Calculated properties

Formula & Symmetry & Case & Method & Remark & Electron effective mass [m₀] & expt. \\
\hline
rock-salt MgS & - & under biaxial strain of -1% in the (001) plane & GLLB-SC & - & 0.39 & - \\
PbCdSSe & No. 160 & pressure: 4 GPa & vdW-DF-C09 & - & 0.21 & - \\
yttrium aluminum oxide YAlO$_3$ & No. 155 & under uniaxial strain of -3% in the [0001] direction, other dimensions fixed & PBEsol & - & 0.50 & - \\
willemite-II Si$_3$N$_4$ & No. 220 & under biaxial strain of +0.5% in the (111) plane & GFN1-xTB (tight binding) & - & 0.69 & Si3N4 (amorphous): electron mass = 0.5 m_e (film, approximate value) \\
Sc2AlN3 & R3 & - & r2SCAN & - & 0.74 & - \\
ordered Si$_{0.5}$Ge$_{2.5}$N$_4$ & No. 6 & +1.5% biaxial strain parallel to (010), zero out-of-plane strain & LDA & - & 0.30 & - \\
K2PtF6 & P-3m1 & - & optB88-vdW & doubtful & 3.20 & - \\
barium lead zirconium oxide Ba$_2$PbZr$_3$O$_9$ & No. 123 & pressure: 5 GPa & r2SCAN & doubtful & 0.59 & - \\
yttrium aluminum nitride YAl$_2$N$_3$ & No. 36 & - & PBE & - & 0.61 & - \\
HfTiN$_2$O & No. 8 & - & r2SCAN & doubtful & 1.80 & - \\
barium lead zirconium oxide BaPbZr$_2$O$_6$ & No. 123 & uniaxial strain ε = -3% along [110] & PBE & - & 0.46 & - \\
TiSiO$_4$ & No. 65 & - & MS2 & - & 0.86 & - \\
lanthanum scandium indium oxide La$_2$ScInO$_6$ & No. 123 & - & PBEsol & - & 0.70 & - \\
lanthanum bismuth aluminum oxide LaBiAl$_2$O$_6$ & No. 155 & - & AM05 & - & 0.32 & - \\
SnGe2SiO8 & Cmm2 & -1% biaxial strain in the (001) plane & PBE & - & 0.23 & - \\
ordered Sn$_{0.75}$Ge$_{0.25}$O$_2$ & No. 3 & uniaxial strain ε = -1% along [010] & PBE & - & 0.13 & - \\
BaSrTi2O6 & I4mm & +1.5% shear strain between [001] and [100] & LDA & - & 0.55 & - \\
ordered Sn$_{0.5}$Ge$_{0.5}$O$_2$ & No. 150 & pressure: 0.5 GPa & r2SCAN & - & 0.44 & - \\
CdZn3Se2Te2 & Pm & - & BLYP+D3 & - & 0.08 & - \\
strontium rhenium hydride Sr$_3$ReH$_7$ & No. 194 & under uniaxial strain of +3% in the [0001] direction, other dimensions fixed & PBEsol & - & 0.99 & - \\
B$_2$NP & No. 187 & - & BLYP+D3(BJ) & - & 0.13 & - \\
zirconium platinum sulfide ZrPtS$_4$ & No. 13 & pressure: 2 GPa & PBE+D3(BJ) & - & 1.04 & - \\
anatase-type SnO$_2$ & No. 141 & - & PBEsol & - & 0.21 & SnO2 (P42/mnm): electron mass = 0.3 m_e (density-of-states) \\
BaCaYPO$_6$ & No. 216 & - & PBE & - & 0.94 & - \\